Simulation summary

La4Rh3 (space group I-43d); r²SCAN; free-carrier plasma frequency 2.38 eV; r.m.s. Fermi speed 2.54 ×10⁵ m/s; product of resistivity and mean free path 25.2 ×10⁻¹⁶ Ω m²
Y5CuBi3 (space group P-62m); r²SCAN+rVV10; free-carrier plasma frequency 2.35 eV; r.m.s. Fermi speed 2.79 ×10⁵ m/s; product of resistivity and mean free path 27.4 ×10⁻¹⁶ Ω m²; lowest Drude plasma frequency 1.78 eV; largest intraband plasma frequency 3.20 eV; resistivity–mean free path product along the best axis 16.8 ×10⁻¹⁶ Ω m²
Al4 Fe1 Zr1 (space group No. 51); r²SCAN; free-carrier plasma frequency 2.39 eV; r.m.s. Fermi speed 3.12 ×10⁵ m/s; product of resistivity and mean free path 29.3 ×10⁻¹⁶ Ω m²; lowest Drude plasma frequency 1.69 eV; largest intraband plasma frequency 2.76 eV; resistivity–mean free path product along the best axis 23.4 ×10⁻¹⁶ Ω m²
Ir3 Sb4 Sr2 (space group No. 69); r²SCAN; free-carrier plasma frequency 2.54 eV; r.m.s. Fermi speed 3.20 ×10⁵ m/s; product of resistivity and mean free path 26.5 ×10⁻¹⁶ Ω m²; lowest Drude plasma frequency 1.78 eV; largest intraband plasma frequency 3.56 eV; resistivity–mean free path product along the best axis 14.3 ×10⁻¹⁶ Ω m²
TaW2Mo (space group Pmmm); r²SCAN; free-carrier plasma frequency 6.76 eV; r.m.s. Fermi speed 8.81 ×10⁵ m/s; product of resistivity and mean free path 10.4 ×10⁻¹⁶ Ω m²; lowest Drude plasma frequency 6.61 eV; largest intraband plasma frequency 6.90 eV; resistivity–mean free path product along the best axis 10.1 ×10⁻¹⁶ Ω m²
Fe2 In1 La1 (space group No. 51); r²SCAN; free-carrier plasma frequency 3.14 eV; r.m.s. Fermi speed 3.17 ×10⁵ m/s; product of resistivity and mean free path 18.7 ×10⁻¹⁶ Ω m²; lowest Drude plasma frequency 2.75 eV; largest intraband plasma frequency 3.37 eV; resistivity–mean free path product along the best axis 16.3 ×10⁻¹⁶ Ω m²
As1 Cu3 (space group No. 221); r²SCAN; free-carrier plasma frequency 7.54 eV; r.m.s. Fermi speed 10.0 ×10⁵ m/s; product of resistivity and mean free path 8.86 ×10⁻¹⁶ Ω m²
Se1 Ti1 (space group No. 62); r²SCAN; free-carrier plasma frequency 1.47 eV; r.m.s. Fermi speed 2.39 ×10⁵ m/s; product of resistivity and mean free path 60.5 ×10⁻¹⁶ Ω m²; lowest Drude plasma frequency 1.26 eV; largest intraband plasma frequency 1.61 eV; resistivity–mean free path product along the best axis 52.4 ×10⁻¹⁶ Ω m²